Computed values

crystal & space group & case & method & vacuum work function [eV] & measured \\
\hline
Ni2Si(1 0 0) surface & P4/nmm, no. 129 & d_slab = 8.5 Å & DFT (PBEsol) & 4.86 & Ni2Si (Pnma): work function 4.94 eV \\
Mo3W4(0 0 1) surface & C2/m, no. 12 & d_slab = 15.6 Å & hybrid DFT (HSE06) & 4.03 & - \\
Mg3La & P63/mmc & (0001) surface, 5.2 Å film & hybrid DFT (HSE06) & 3.32 & - \\
Hf5Ru6Zr(0 1 0) surface & Cmmm, no. 65 & d_slab = 6.8 Å & hybrid DFT (HSE06) & 4.40 & - \\
AsLa2Sb(1 1 0) surface & P4/mmm, no. 123 & d_slab = 9.4 Å & hybrid DFT (HSE06) & 3.90 & - \\
CoGa2(1 0 0) surface & I4/mmm, no. 139 & d_slab = 5.9 Å & DFT (r2SCAN) & 4.58 & - \\
CuRu4Ti5(1 0 1) surface & P4/m, no. 83 & d_slab = 11.1 Å & DFT (PBEsol) & 3.61 & - \\
Al6CoRh2Ru3(0 0 1) surface & Immm, no. 71 & d_slab = 12.5 Å & HSE03 & 4.76 & - \\